| Crystal | Space group | Case | Theory | Result |
|---|---|---|---|---|
| ZnPtTeO6 | P-31c, no. 163 | evaluated at temperature T = 600 K | r²SCAN | median phonon group velocity (heat-carrying modes, κ_max direction) 2.7 km s⁻¹; median lifetime of heat-carrying phonons along the direction of highest thermal conductivity 6.4 ps |
| Ba2GaSnP | P21/m | at 600 K | r2SCAN+rVV10 | median speed of heat-carrying phonons along the lowest-κ direction 1.1 km s⁻¹; median τ of heat-carrying phonons along the direction of lowest κ 8.9 ps |
| K2Pd3Se4 | Fddd | at 300 K | r2SCAN+rVV10 | median speed of heat-carrying phonons along the lowest-κ direction 1.1 km s⁻¹; median τ of heat-carrying phonons along the direction of lowest κ 17 ps |
| SnHPO3 | Cc, no. 9 | evaluated at temperature T = 300 K | r2SCAN+rVV10 | median speed of heat-carrying phonons along the lowest-κ direction 1.2 km s⁻¹; median τ of heat-carrying phonons along the direction of lowest κ 10 ps |
| rhombohedral CrBr3 | - | evaluated at temperature T = 600 K | r2SCAN+U+rVV10 | median speed of heat-carrying phonons along the lowest-κ direction 1.2 km s⁻¹; median τ of heat-carrying phonons along the direction of lowest κ 10 ps |
| CrSbSe4 | C2/m, no. 12 | evaluated at temperature T = 600 K | r2SCAN+rVV10 | median speed of heat-carrying phonons along the lowest-κ direction 1.3 km s⁻¹; median τ of heat-carrying phonons along the direction of lowest κ 31 ps |
| alpha-Gd2S3 | - | evaluated at temperature T = 300 K | r²SCAN | median speed of heat-carrying phonons along the lowest-κ direction 1.8 km s⁻¹; median τ of heat-carrying phonons along the direction of lowest κ 12 ps |
| SnVS3 | Pnma | at 300 K | r2SCAN+rVV10 | median speed of heat-carrying phonons along the lowest-κ direction 1.6 km s⁻¹; median τ of heat-carrying phonons along the direction of lowest κ 16 ps |
| 1T-PtS2 | P-3m1 | at 300 K | r2SCAN+rVV10 | median speed of heat-carrying phonons along the lowest-κ direction 0.77 km s⁻¹; median τ of heat-carrying phonons along the direction of lowest κ 58 ps |
| AgSnF6 | P-1, no. 2 | evaluated at temperature T = 300 K | r²SCAN | median phonon group velocity (heat-carrying modes, κ_max direction) 1.9 km s⁻¹; median lifetime of heat-carrying phonons along the direction of highest thermal conductivity 4.1 ps |
| Li2CuO2 | Immm, no. 71 | evaluated at temperature T = 300 K | r²SCAN | median phonon group velocity (heat-carrying modes, κ_max direction) 3.3 km s⁻¹; median lifetime of heat-carrying phonons along the direction of highest thermal conductivity 7.7 ps |
| Sr2FeO3Cl | P4/nmm, no. 129 | evaluated at temperature T = 300 K | r2SCAN+U | median phonon group velocity (heat-carrying modes, κ_max direction) 2.3 km s⁻¹; median lifetime of heat-carrying phonons along the direction of highest thermal conductivity 6.6 ps |
| KSbO3 | R-3, no. 148 | evaluated at temperature T = 600 K | r²SCAN | median speed of heat-carrying phonons along the lowest-κ direction 1.9 km s⁻¹; median τ of heat-carrying phonons along the direction of lowest κ 6.4 ps |
| MoSeS | P-6m2, no. 187 | evaluated at temperature T = 600 K | r2SCAN+rVV10 | median phonon group velocity (heat-carrying modes, κ_max direction) 2.8 km s⁻¹; median lifetime of heat-carrying phonons along the direction of highest thermal conductivity 15 ps |
| PdO2 | P63mc, no. 186 | evaluated at temperature T = 300 K | r2SCAN+rVV10 | median phonon group velocity (heat-carrying modes, κ_max direction) 3.6 km s⁻¹; median lifetime of heat-carrying phonons along the direction of highest thermal conductivity 31 ps |
| CaSnTeO6 | P312 | at 600 K | r²SCAN | median phonon group velocity (heat-carrying modes, κ_max direction) 2.6 km s⁻¹; median lifetime of heat-carrying phonons along the direction of highest thermal conductivity 5.6 ps |
| LaPaN2Te | I4mm, no. 107 | evaluated at temperature T = 300 K | r²SCAN | median phonon group velocity (heat-carrying modes, κ_max direction) 1.8 km s⁻¹; median lifetime of heat-carrying phonons along the direction of highest thermal conductivity 8.4 ps |
| PtSeS | P21/m | at 600 K | r2SCAN+rVV10 | median speed of heat-carrying phonons along the lowest-κ direction 0.64 km s⁻¹; median τ of heat-carrying phonons along the direction of lowest κ 22 ps |
| Li3Al(BO3)2 | P-1, no. 2 | evaluated at temperature T = 300 K | r²SCAN | median speed of heat-carrying phonons along the lowest-κ direction 2.2 km s⁻¹; median τ of heat-carrying phonons along the direction of lowest κ 8.6 ps |
| 2H-GaS | - | evaluated at temperature T = 600 K | r2SCAN+rVV10 | median speed of heat-carrying phonons along the lowest-κ direction 1.5 km s⁻¹; median τ of heat-carrying phonons along the direction of lowest κ 44 ps |
| ilmenite-type TlSbO3 | R-3 | at 300 K | r2SCAN+rVV10 | median speed of heat-carrying phonons along the lowest-κ direction 0.74 km s⁻¹; median τ of heat-carrying phonons along the direction of lowest κ 10 ps |
| Ag2CuMnO4 | P2/m, no. 10 | evaluated at temperature T = 600 K | r2SCAN+U | median phonon group velocity (heat-carrying modes, κ_max direction) 2.4 km s⁻¹; median lifetime of heat-carrying phonons along the direction of highest thermal conductivity 1.9 ps |
| K2SiAs2 | Ibam | at 600 K | r2SCAN+rVV10 | median speed of heat-carrying phonons along the lowest-κ direction 1.5 km s⁻¹; median τ of heat-carrying phonons along the direction of lowest κ 3.5 ps |
| FeBAs2O6 | C2/c, no. 15 | evaluated at temperature T = 300 K | r2SCAN+U+rVV10 | median speed of heat-carrying phonons along the lowest-κ direction 1.2 km s⁻¹; median τ of heat-carrying phonons along the direction of lowest κ 9.2 ps |
| Mg2NbN3 | C2/c, no. 15 | evaluated at temperature T = 600 K | r²SCAN | median phonon group velocity (heat-carrying modes, κ_max direction) 4.0 km s⁻¹; median lifetime of heat-carrying phonons along the direction of highest thermal conductivity 9.2 ps |
| orthorhombic CuGeO3 | - | evaluated at temperature T = 300 K | r2SCAN+rVV10 | median speed of heat-carrying phonons along the lowest-κ direction 1.6 km s⁻¹; median τ of heat-carrying phonons along the direction of lowest κ 13 ps |
| alpha-Y2NCl3 | - | evaluated at temperature T = 300 K | r²SCAN | median speed of heat-carrying phonons along the lowest-κ direction 2.2 km s⁻¹; median τ of heat-carrying phonons along the direction of lowest κ 4.7 ps |
| CrVS4 | P-6m2 | at 600 K | r2SCAN+rVV10 | median phonon group velocity (heat-carrying modes, κ_max direction) 3.3 km s⁻¹; median lifetime of heat-carrying phonons along the direction of highest thermal conductivity 8.0 ps |
| Nb2Se | C2/m, no. 12 | evaluated at temperature T = 300 K | r²SCAN | median speed of heat-carrying phonons along the lowest-κ direction 1.7 km s⁻¹; median τ of heat-carrying phonons along the direction of lowest κ 15 ps |
| KPrF4 | Pnma | at 600 K | r²SCAN | median phonon group velocity (heat-carrying modes, κ_max direction) 2.0 km s⁻¹; median lifetime of heat-carrying phonons along the direction of highest thermal conductivity 1.5 ps |
| CeSe2Br2 | C2/m, no. 12 | evaluated at temperature T = 300 K | r2SCAN+rVV10 | median speed of heat-carrying phonons along the lowest-κ direction 0.87 km s⁻¹; median τ of heat-carrying phonons along the direction of lowest κ 19 ps |
| Sm3SbO3 | C2/m, no. 12 | evaluated at temperature T = 300 K | r²SCAN | median phonon group velocity (heat-carrying modes, κ_max direction) 1.6 km s⁻¹; median lifetime of heat-carrying phonons along the direction of highest thermal conductivity 8.3 ps |